Computed values

A-type La₂O₃, pair made of a substitutional Sr impurity at the La site and a substitutional Zr impurity at the La site (SrLa–ZrLa), charge 0, atom: O with 1 Zr at 2.07 Å, 2 La at 2.38 Å and 1 Sr at 2.45 Å, 2.1 Å from the defect / HSE06 ΔSCF on r2SCAN geometries (remark: such values missed their lab check) / O 1s BE shift referenced to the same crystallographic site in the pristine host 0.32 eV / O 1s core-level binding energy shift relative to the average over O sites in the perfect crystal 0.45 eV
OH-terminated α-Al₂O₃(11̄02) with terminal and bridging OH densities of 4.1 and 4.1 nm⁻², respectively, O atom (bonded to H and C, and to Al of the surface; accepting an H bond from O, donating an H bond to O) of intact adsorbed MeOH, coverage 0.82 per nm² / PBEsol ΔSCF on r2SCAN+rVV10 geometries (remark: not checked against measurements) / shift in oxygen 1s binding energy from that of oxygen bonded to hydrogen and carbon in methanol vapour -0.67 eV
Al₂O₃ on (0001)-oriented Al₀.₂₅Ga₀.₇₅N, O atom (bonded to 3 Al at 1.82 to 1.85 Å; 1.5 Å from the defect's centre; 3.7 Å into the amorphous Al2O3 from the interface at the Ga face (0001) of Al0.25Ga0.75N) at an O vacancy (charge +2; 2.7 Å into the amorphous Al2O3 from the interface at the Ga face (0001) of Al0.25Ga0.75N) in a stack / PBEsol ΔSCF on HSE06 geometries (remark: atoms' shifts narrowly missed their lab check; one small model of the interface; the glass has partly ordered) / O 1s binding energy shift relative to the average inside the defect-free amorphous Al₂O₃ 1.25 eV / O 1s initial-state shift with respect to the average binding energy in the interior of the amorphous Al₂O₃ without the defect 1.26 eV / core-hole relaxation contribution to the O 1s chemical shift vs. the defect-free a-Al₂O₃ interior average -0.01 eV
α-cristobalite SiO₂(101) surface with 4.9 single silanol groups per nm², O atom (in C4H12NO3Si; bonded to O and Si) of the adsorbed product of the step O-SiH2(NHtBu)* + O3 → O-SiH(NHtBu)(OOOH)* (earlier: SiH2(NHtBu)2 binds at O-H and loses NHtBu as tBuNH2), coverage 0.61 per nm² / r2SCAN ΔSCF on r2SCAN+rVV10 geometries (remark: not checked against measurements; the product may have lower forms; less sure, as electrons probably drifted into a level that the hole pulls down) / O 1s BE shift (reference: O attached to O in O₃ vapor) -2.97 eV / final-state contribution to the O 1s core-level shift relative to O bonded to O in gas-phase O₃ -1.64 eV
amorphous Ga-Zn-O with Ga:Zn = 2:1, O atom (neighbours Zn at 1.83 Å (which has 3 O), Zn at 1.87 Å (4 O), Zn at 1.89 Å (4 O)), defect-free, quenched sample 6 / r2SCAN ΔSCF (remark: not checked against measurements; a learned potential made the glass) / ΔEB(O 1s) with respect to the pristine-film O average -1.05 eV
amorphous In-Zn-O with In:Zn = 1:2, hydroxyl's O at interstitial H (charge -1; with two electrons trapped on metals) / HSE06 ΔSCF on r2SCAN geometries (remark: a learned potential made the glass; without the cell's charged background, about 0.2 eV higher per unit of positive charge; most sites may ionize in a larger cell; most sites include a lasting rearrangement of the glass; most sites are probably less stable than at charge +1) / O 1s XPS binding-energy shift from the element's average in the defect-free film (mean over the 3 sites 2-fold coordinated by Zn) 0.85 eV / O 1s XPS binding-energy shift from the element's average in the defect-free film (mean over the 7 sites 3-fold coordinated by Zn) 1.66 eV